Task: estimate the harmonic transition-state theory on rev-vdW-DF2 result for the elementary step N2O* → NO* + N* on Cl-covered Rh(111) with 6.0 preadsorbed Cl atoms per nm² (slab cell with a surface area of 1.01 nm²) (remark: this method missed its lab check on clean surfaces' barriers; the barrier may be too high, as the path starts above the reactants' lowest state).
Answer: log10 of the forward rate coefficient in s⁻¹ at 200 °C 5.6, log10 of the forward rate coefficient in s⁻¹ at 300 °C 6.7, log10 of the forward rate coefficient in s⁻¹ at 400 °C 7.5, log10 of the site-normalized backward rate constant in s⁻¹ at unit coverages, 300 °C -0.7 and log10(reaction probability per collision from the gas) at 300 °C, site blocking by the layer ignored -4.4

Task: estimate the ωB97M-V/SMD//B3LYP-D4 with no outer waters result for [Zr(C2H3O3)(OH)(H2O)5]²⁺ in aqueous solution (dodecahedral, singlet, ligand bound by 1 alcohol OH and 1 carboxyl O, protonated at coordinated alcohol O; ligand, in any protonation state: glycolate).
Answer: HOMO energy -10.721 eV, LUMO energy level (E_LUMO, potentially a diffuse state) 0.359 eV, continuum solvation free energy ΔG_solv -1035.5 kJ mol⁻¹ and dipole moment μ about the centre of mass 23.50 D

Q: What does r2SCAN give for an O atom (bonded to 2 Ga and 1 Zn; 3.59 Å from the defect) at interstitial H (charge +1; as a hydroxyl; nearest metals Ga at 2.4 Å, Ga at 2.5 Å, Ga at 2.6 Å, Zn at 2.9 Å and Zn at 3.1 Å) in non-crystalline Ga-Zn oxide of metal composition Ga:Zn = 1:1 (remark: not checked against measurements; a learned potential made the glass; includes a lasting rearrangement of the glass; without the cell's charged background, about 0.2 eV higher per unit of positive charge; with the core hole its sign may differ)?
A: The initial-state O 1s core-level binding energy shift relative to the O average in the defect-free film is -0.12 eV and the initial-state O 1s core-level binding energy shift relative to the same atom in the defect-free structure is 0.02 eV.

Task: estimate the optB88-vdW//rev-vdW-DF2 result for SiHCl3* dissociation into SiHCl2* and Cl* on the Si-terminated (112) surface of tetragonal MoSi2 with 14.5 preadsorbed F atoms per nm² (slab cell with a surface area of 1.24 nm²) (remark: the same calculation in rev-vdW-DF2 missed its lab check on clean surfaces' barriers; the surface itself rearranges; the layer rearranges into a higher form than its reference, and a lower one may exist; an adsorbed state may be short-lived; the layer has a lower arrangement that the search missed; may include a further rebuilding of the surface).
Answer: Ea of the reverse step, with the products adsorbed apart as the reference 2.49 eV

Q: What does rev-vdW-DF2//r2SCAN+rVV10 give for the etch step (*Sb)2GaF → the surface without it + GaF(g) (GaF leaving; once the site has reacted with 1 HF) on clean GaSb(110) (1.58 nm² slab cell) (remark: not checked against measurements; a lower path may exist; it's only for a move to another site; the saddle may be that of another motion)?
A: The ΔE‡ is 1.39 eV, the barrier for the reverse step, starting from the adsorbed products is 1.18 eV and the highest overall barrier between any state and a later state, with the desorption step counted is 1.39 eV.

Task: estimate the PBEsol ΔSCF on r2SCAN+rVV10 geometries result for an N atom (in FN; bonded to F, and to Si and Ge of the surface) of reacted NF3 (split into FN (on Ge and Si), F (on Si) and F (on Ge)) on Si0.5Ge0.5(100)-(2×1), with one Cl on each dimer atom (coverage 0.82 per nm²) (remark: one random arrangement of the alloy; other products may be lower; less sure, as electrons probably drifted into a level that the hole pulls down).
Answer: N 1s core ionization energy (relative to the vacuum level of the surface with no adsorbate, calibrated using one experimental peak) 404.74 eV

Q: What does rev-vdW-DF2 give for the reaction Al(CH3CH(CH2)CH3)3F* + IrF5* → Al(CH3CH(CH2)CH3)2F* + Ir(CH3CH(CH2)CH3)F5* on Al/Ir-terminated IrAl(110) (remark: this method missed its lab check; a bond is so stretched that an adsorbate may be little more than its pieces; the barrier may be far too high, as the path may not begin at the reactant's lowest pose; the path may not begin at the reactant's pose; only an estimate, as no saddle converged)?
A: The reaction barrier referenced to the separately adsorbed reactants is 1.04 eV.

Task: estimate the HSE06 on r2SCAN geometries result for an O atom (bonded to 2 In and 2 Zn; 3.27 Å from the defect) at an O vacancy holding two H (charge +2; as one H on metal and a hydroxyl; the missing O was bonded to 4 Zn; nearest metals Zn at 1.9 Å, Zn at 1.9 Å, Zn at 2.0 Å, Zn at 2.0 Å and Ga at 3.6 Å) in amorphous 5:1:6 indium-gallium-zinc oxide (remark: such values missed their lab check; a learned potential made the glass).
Answer: ¹⁷O quadrupole coupling C_Q (eQV_zz/h) 1.56 MHz

Task: estimate the PBEsol on r2SCAN+rVV10 geometries result for the 6-cation-layer free-standing (10-10) slab of hexagonal wurtzite GaN (P63mc) (2×1 cell with bare faces: 1 In substituted for Ga, 33 Å² cell, dopant layer = outermost cation layer) (remark: not checked against measurements).
Answer: solution energy (taking up wurtzite InN and giving off wurtzite GaN) 0.122 eV per In and vacuum-level step change ΔΔE_vac (doped minus undoped, dopant side minus opposite side) -0.44 eV

Q: What does HSE06 on r2SCAN geometries give for an In atom (bonded to 5 O; 3.76 Å from the defect) at an O vacancy (charge +2; the missing O was bonded to 2 In and 1 Ga; nearest metals In at 2.2 Å, In at 2.3 Å, Ga at 2.8 Å, Ga at 3.3 Å and Ga at 3.5 Å) in amorphous In-Ga oxide (In:Ga = 1:2) (remark: such values missed their lab check, which had only other elements; a learned potential made the glass; includes a lasting rearrangement of the glass)?
A: The ¹¹⁵In quadrupolar coupling constant C_Q is 217 MHz.

Task: estimate the PBEsol result for randomly placed Cr atoms on Mo sites in cubic Mo (molybdenum) (Im-3m) (c = 6.0/100 per lattice site, FM starting guess).
Answer: typical dNN(Cr–Cr) 3.15 Å, typical shortest Cr–Mo distance for each Cr atom 2.64 Å and typical dNN(Mo–Mo) 2.67 Å

Q: What does rev-vdW-DF2 give for SiF3CH3 on the Ni/Si-terminated NiSi(010) surface (b < a < c setting)?
A: The change in zero-point energy upon adsorption is 0.01 eV, the net Bader charge of the adsorbate is -0.06 e, the change in work function due to adsorption of one adsorbate per 1.16 nm² is -0.04 eV and the highest harmonic vibrational frequency of the adsorbate is 3036 1/cm.

Task: estimate the binary-encounter-Bethe (BEB) theory on G0W0 levels//ωB97X-D3(BJ) result for gaseous ZnHCl (name: chlorohydridozinc) (remark: this method missed its lab check).
Answer: total electron ionization (EI) cross-section maximum 6.83 Å²

Q: What does HSE06-D3(BJ)//r2SCAN+rVV10 give for the ligand transfer O* + COCl2 → O-COCl* + Cl*, which hands Cl to a top Si atom (originally bonded to 4 O) on amorphous SiO2 with 1.4 free OH per nm² (1.45 nm² cell) (remark: not checked against measurements; one patch of a glass that a learned potential made; the site is in a strained three-membered ring; the surface is metastable, as it has a lower form)?
A: The activation barrier relative to the adsorbed state is 1.67 eV, the transition state energy with respect to the separated reactants is 1.09 eV, the transition-state energy relative to the final state, ETS − EFS is 2.65 eV and the effective activation energy Ea,eff (largest uphill climb from any state to a later one) is 1.67 eV.

Task: estimate the ωB97M-V//ωB97X-D3(BJ) result for the gas-phase silylation TaCp(CO)4 + SiH4 → Ta(SiH3)(CO)4 + CpH (remark: not checked against measurements; an atom bridges the metal and another atom in the product).
Answer: ΔrH(298 K) 289.4 kJ mol⁻¹, free enthalpy of reaction ΔrG at 100 °C and 1 bar 274.0 kJ mol⁻¹, free enthalpy of reaction ΔrG at 200 °C and 1 bar 269.5 kJ mol⁻¹, free enthalpy of reaction ΔrG at 300 °C and 1 bar 264.9 kJ mol⁻¹ and free enthalpy of reaction ΔrG at 400 °C and 1 bar 260.3 kJ mol⁻¹

Task: estimate the r2SCAN result for an In atom (bonded to 5 O; 3.66 Å from the defect) at an O vacancy (charge +2; the missing O was bonded to 3 In and 1 Ga; nearest metals Ga at 2.0 Å, In at 2.3 Å, In at 2.4 Å, In at 2.9 Å and In at 3.5 Å) in amorphous 10:1:1 indium-gallium-zinc oxide (remark: not checked against measurements; a learned potential made the glass; includes a lasting rearrangement of the glass; without the cell's charged background, about 0.2 eV higher per unit of positive charge; with the core hole its sign may differ).
Answer: initial-state In 1s core-level binding energy shift relative to the In average in the defect-free film 0.00 eV and initial-state In 1s core-level binding energy shift relative to the same atom in the defect-free structure 0.04 eV